DFT (r2SCAN) predicts that Rb<sub>2</sub>GeBr<sub>4</sub> (Pnma, No. 62) has a calculated band gap E<sub>g</sub> of 3.60 eV.